DFT results

initially clean, siloxane-terminated α-quartz SiO2(0001) with 4.9 O/nm² replaced by F (2 F per O) (1.44 nm² cell) was studied in rev-vdW-DF2//r2SCAN+rVV10 (remark: a rebuilt layer, which a real surface needn't reach), where its vacuum level offset between the modified and unmodified surfaces (modified minus unmodified), referenced to the bulk-like region of the slab equals 0.54 eV.

Within r²SCAN, an O atom (bonded to 1 In, 1 Ga and 1 Zn; to 2 In and 1 Zn without the defect; 1.89 Å from the defect) at an O vacancy (charge +2; the missing O was bonded to 2 In, 1 Ga and 1 Zn; nearest metals Ga at 2.0 Å, Zn at 2.0 Å, In at 2.2 Å, In at 2.7 Å and In at 2.8 Å) in low-density amorphous InGaZnO4 (5.53 g/cm³) (remark: such values missed their lab check; a learned potential made the glass) is found to have a C_Q(¹⁷O) of 5.40 MHz and an EFG tensor asymmetry of 0.31.

Within PBEsol + Landauer transport, the asymmetric 27.8° grain boundary (2 -8 7)/(-10 4 1) (Σ13) in bcc Mo (remark: the same calculation in r2SCAN missed its lab check) is found to have an area-specific resistance of 0.908 fΩ m², an average probability that an electron coming from the (2 -8 7) grain is reflected of 52.1 %, an average probability that an electron coming from the (-10 4 1) grain is reflected of 53.5 % and a G/A (Landauer) of 0.5817 ×10¹⁵ S/m².

V_O in alpha-Al2O3 (charge +2, no free-carrier scattering, averaged over directions) was studied in r2SCAN + T-matrix and Boltzmann transport (remark: this method missed its lab check on dopants that give free carriers; the defect's scattering is probably a little low; a lower structure may have been missed; this charge state may not be the stable one), where its n_defect for a 10% reduction in κL at 300 K equals 5e+19 per cm³ and its n_defect for a 50% reduction in κL at 300 K equals 7.4e+20 per cm³.

Within r2SCAN on r2SCAN+rVV10 geometries, a Cl atom (bonded to 3 Ru of the surface; one of 2 alike) of reacted GaCl3 (split into ClGa (on Ru) and 2 × Cl (on Ru)) on (2×2)-O/Ru(0001) (0.25 ML, hcp hollow) (coverage 0.99 per nm²) (remark: other products may be lower) is found to have a Q_Bader of Cl (ground state) of -0.42 e, a final-state Bader charge of Cl, including the core-hole charge of 0.01 e and a Bader electron gain ΔN of the adsorbate in response to core ionization (overestimates the transferred charge) of 0.64.

A Ru(i) center in monoclinic HfO2 (net spin 2 μB at charge +4 and 1 μB at charge +3) was studied in HSE (remark: an unsure charge correction), where its mass-weighted atomic displacement between the relaxed +4 and +3 charge states equals 2.22 amu^½ Å and its largest atomic displacement between the +4 and +3 charge states equals 0.12 Å.

Within HSE06 at r2SCAN's lattice, the C(Si)-Zn(Si) complex in c-Si (charge -1, Cs but nearly C3v symmetry) is found to have a mean C–Si distance over 3 neighbors of the defect C atom in a 64-site cell with one k-point of 1.949 Å.

gaseous GeMe2(NH2)2 (name: diaminodimethylgermane) was studied in binary-encounter-Bethe (BEB) theory on Hartree-Fock orbitals with an ωB97M-V threshold (remark: not checked against measurements), where its electron-impact TICS at 70 eV equals 14.2 Å², its electron-impact TICS at 100 eV equals 13.8 Å², its electron-impact TICS at 200 eV equals 10.9 Å², its electron-impact TICS at 500 eV equals 6.36 Å² and its electron-impact TICS at 1000 eV equals 3.84 Å².